Computed values

## gaseous NiOF, name: fluorooxonickel
binary-encounter-Bethe (BEB) theory on G0W0 levels//ωB97X-D3(BJ) results
remark: not checked against measurements
electron-impact ionization rate coefficient (Maxwellian electrons, kT = 2 eV): 4.5e-17 m³/s
electron-impact ionization rate coefficient (Maxwellian electrons, kT = 3 eV): 5.5e-16 m³/s
electron-impact ionization rate coefficient (Maxwellian electrons, kT = 5 eV): 4.7e-15 m³/s
electron-impact ionization rate coefficient (Maxwellian electrons, kT = 10 eV): 3e-14 m³/s

## gaseous Rh(hfac)(C2H4)2, name: bis(ethylene)(hexafluoroacetylacetonato)rhodium
binary-encounter-Bethe (BEB) theory on G0W0 levels//ωB97X-D3(BJ) results
remark: not checked against measurements
electron-impact ionization rate coefficient (Maxwellian electrons, kT = 2 eV): 9.2e-16 m³/s
electron-impact ionization rate coefficient (Maxwellian electrons, kT = 3 eV): 6.6e-15 m³/s
electron-impact ionization rate coefficient (Maxwellian electrons, kT = 5 eV): 4.1e-14 m³/s
electron-impact ionization rate coefficient (Maxwellian electrons, kT = 10 eV): 2.2e-13 m³/s